AsPdY (space group P31m), Ge_As (next to 3 Pd and 6 Y), 1-in-9 replacement | HSE06 | calculated HOMO-LUMO energy gap ΔEHL 0.000 eV
GaIn₅P₂Sb₄ (space group Pmm2), Ga_P⁰ (next to 2 Ga and 2 In), calculated in a cell of 24 atoms | HSE06 | calculated HOMO-LUMO energy gap ΔEHL 0.000 eV
Mg12CSe11 (space group P1), close pair | r²SCAN0 | calculated HOMO-LUMO energy gap ΔEHL 2.843 eV | total magnetic moment per cell 4 Bohr magnetons | maximum local spin moment 1.279 Bohr magnetons
Ge₂Si₉Sn (space group Cm), Ga_Sn, 1-in-4 replacement | GFN1-xTB (tight binding) | calculated HOMO-LUMO energy gap ΔEHL 0.000 eV
Sc6Cu2O (space group P21/c), Co substituting for Cu, 1 in 8 | optB88-vdW | calculated HOMO-LUMO energy gap ΔEHL 0.000 eV
CrN (space group I4/mmm), Mn_Cr, 1-in-16 replacement | HSE06 (remark: doubtful: the k-mesh, or the interpolation on it, may be too coarse) | calculated HOMO-LUMO energy gap ΔEHL 0.000 eV
AlCrHfRu (space group F4̄3m), V_Al⁰, calculated in a cell of 32 atoms | HSE06 (remark: doubtful: the moment doesn't fit the electron count, so bands are partly filled on this k-mesh) | calculated HOMO-LUMO energy gap ΔEHL 0.000 eV | total magnetic moment per cell 25.5 Bohr magnetons | maximum local spin moment 3.522 Bohr magnetons
MnO (space group R3̄m), Fe_Mn, -3.6% biaxial strain in the (0001) plane, 1/14 doping | HSE06 | calculated HOMO-LUMO energy gap ΔEHL 2.796 eV | total magnetic moment per cell 1 Bohr magnetons | maximum local spin moment 4.497 Bohr magnetons
MgB4 (space group Pnma), P substituting for B (6-fold site), 1 in 32 | r²SCAN+D3(BJ)-ATM | calculated HOMO-LUMO energy gap ΔEHL 0.000 eV
SrCaCu2As2 (space group P-3m1), neutral Cu-on-As antisite, 24-atom cell | LDA | calculated HOMO-LUMO energy gap ΔEHL 0.000 eV
MoSe₃Te₅W₃ (space group P3m1), substitutional vanadium on the W site (next to 6 Se), 1-in-9 replacement | r²SCAN | calculated HOMO-LUMO energy gap ΔEHL 0.000 eV
rhombohedral GaLaO₃ (space group R3̄c), Nd_La, 1-in-6 replacement | HISS | calculated HOMO-LUMO energy gap ΔEHL 6.486 eV | total magnetic moment per cell 3 Bohr magnetons | maximum local spin moment 2.904 Bohr magnetons
As₆Ga₄In₃P (space group P1), Ga_In⁰ (next to 3 As and 1 P), calculated in a cell of 28 atoms | LDA | calculated HOMO-LUMO energy gap ΔEHL 0.059 eV
NbO₅Ta (space group Cc), V_O⁰ (site 5 of 5), calculated in a cell of 28 atoms | PBEsol | calculated HOMO-LUMO energy gap ΔEHL 0.059 eV
Pb7S3Se4 (space group Cm) | PBEsol | calculated HOMO-LUMO energy gap ΔEHL 0.159 eV
AlGa₅Sb₆ (space group Pmm2) | rVV10 | calculated HOMO-LUMO energy gap ΔEHL 0.042 eV
AlGaSb₂ (space group Pca2₁), Si_Ga, 1-in-8 replacement | HSE06 | calculated HOMO-LUMO energy gap ΔEHL 0.000 eV
CaO₆V₂ (space group C2/m), Sn_V, 1-in-6 replacement | HSE06 | calculated HOMO-LUMO energy gap ΔEHL 2.704 eV | total magnetic moment per cell 1 Bohr magnetons | maximum local spin moment 0.866 Bohr magnetons
AsH₄NaO₅ (space group P2₁/m), Sn_As, 1-in-4 replacement | DD-RSH-CAM | calculated HOMO-LUMO energy gap ΔEHL 7.320 eV | total magnetic moment per cell 1 Bohr magnetons | maximum local spin moment 0.902 Bohr magnetons
zinc-blende HgSe, S_Se, 1-in-27 replacement | OFR2 | calculated HOMO-LUMO energy gap ΔEHL 0.000 eV
CuHgInTe₃ (space group Cm), Cu_Te⁰ (next to 1 Cu, 1 Hg and 2 In), calculated in a cell of 36 atoms | r²SCAN | calculated HOMO-LUMO energy gap ΔEHL 0.000 eV
HP2-SiS2 (space group P21/c), Na substituting for Si (site 3 of 3), 1 in 12 | DD-RSH-CAM | calculated HOMO-LUMO energy gap ΔEHL 2.490 eV | total magnetic moment per cell 1 Bohr magnetons | maximum local spin moment 0.290 Bohr magnetons
Ge, Pt_Ge, 1-in-32 replacement | HSE06 (remark: doubtful: a missing or small moment may come from starting with too little spin, or none) | calculated HOMO-LUMO energy gap ΔEHL 0.000 eV
β-GaSe (space group P63/mmc), Na substituting for Se, 1 in 16 | HSE06+D3(BJ) | calculated HOMO-LUMO energy gap ΔEHL 0.000 eV